Within r2SCAN+rVV10, Sr₂NBr(101̄4) [R3̄m] grown on AgAlO₂(101̄0) [P6₃/mmc] is found to have a W_sep of 0.89 J/m², a shortest film–substrate distance of 2.18 Å and an interface dipole potential of -0.61 eV.
Within r²SCAN, ScNi₂/Ga₂AsP(001) is found to have an interfacial energy of -0.19 J/m².
Within r2SCAN+rVV10, Ti₂C(100) [Fd3̄m] grown on GeTe(100) [Fm3̄m] is found to have a shortest film–substrate distance of 2.06 Å and an interface dipole potential of -0.31 eV.
a Ru(0001)/SnO(001) stack was studied in r2SCAN+rVV10, where its film–substrate separation equals 2.35 Å.
Pm-3m NiAl(110) on C2/m Sb2AsS2(20-1) was studied in r2SCAN+rVV10, where its shortest film–substrate distance equals 2.38 Å and its interface dipole potential equals 0.46 eV.
Within r²SCAN, B substituting for Al or Ga at the Al₀.₂₅Ga₀.₇₅As/GaAs(001) interface (1.56×10¹⁴/cm²) is found to have a dopant energy at the interface relative to that in bulk GaAs of -0.01 eV, a dopant energy at the interface relative to that in bulk Al₀.₂₅Ga₀.₇₅As of 0.00 eV, a solute energy within Al₀.₂₅Ga₀.₇₅As referenced to that within GaAs of -0.01 eV and a change in the band discontinuities ΔEv and ΔEc (Al₀.₂₅Ga₀.₇₅As minus GaAs) of 0.00 eV.
W3La on amorphous HfO2 was studied in r²SCAN (remark: a learned potential made the glass), where its electrode work function (WF) after interface cleavage equals 2.698 eV and its unrelaxed interfacial separation energy per unit area equals 2.694 J/m².
Ru₂B₃(101̄1) [P6₃/mmc]/SrSe(100) [Fm3̄m] was studied in r2SCAN+rVV10 with HSE06 band edges (remark: this method failed a lab check: a barrier's change between two metals on one substrate), where its n-type Schottky barrier height equals 1.48 eV and its p-type Schottky barrier height equals 1.46 eV.